{"compound": "ReSSe", "space_group": "P63mc", "system": "at 2 GPa", "method": "PBE+D3(BJ)", "change in volume [%]": -3.307}